Computed values

| Formula | Space group | System | Functional | Cell volume per atom [Å^3/atom] |
|---|---|---|---|---|
| orthorhombic Zn2Pt2AgLa | Cccm, #66 | - | r2SCAN+SOC | 18 |
| TaNb2 | Cmcm | - | r2SCAN | 18 |
| tetragonal BaLi2P2 | I4/mmm, #139 | - | r2SCAN | 20 |
| trigonal PbK2Se2 | P-3m1, #164 | - | PET-OMAD-S (machine-learned potential) | 32 |
| Ni7Ge | Fm-3m | +2.4% biaxial strain in the (001) plane | PBEsol | 11 |
| trigonal Si5C | P3m1, #156 | under biaxial strain of -1.6% in the (0001) plane | PBEsol | 16 |
| monoclinic La6SbAs3Se2 | C2, #5 | - | HSE06 | 30 |
| W8Hg | I4/mmm | - | HSE06 | 16 |
| rhombohedral Nb2Ta5 | R-3m, #166 | - | LDA | 17 |
| ZrVBi | I4/mmm | - | r2SCAN+D3(BJ)-ATM | 22 |
| Ir4P4TeSe3 | R3 | - | r2SCAN | 17 |
| CaIn2O4 | Cmcm | +1% biaxial strain in the (100) plane | r2SCAN+D4 | 13 |